{"compound": "clean Ru(0001) compared with amorphous HfO2 with an OH density of 6.7 nm⁻²", "system": "initial uptake of tetrakis(dimethylamido)hafnium after the inhibitor iodoethane (100 Pa; a full layer wherever it stays), under 10 Pa of precursor", "method": "transition-state theory on r²SCAN+rVV10 (no better than guessing on published processes)", "remark": "this method missed its lab check on sticking probabilities; first steps on ideal surfaces, not a film's selectivity; one patch of a glass that a learned potential made; this approach missed its lab check on selectivity; uptake on HfO2 may be too high; uptake on Ru(0001) may be too high", "orders of magnitude by which uptake on Ru(0001) is faster than on HfO2 at 150 °C": -6.9, "orders of magnitude by which uptake on Ru(0001) is faster than on HfO2 at 250 °C": -7.6, "orders of magnitude by which uptake on Ru(0001) is faster than on HfO2 at 350 °C": -8.0}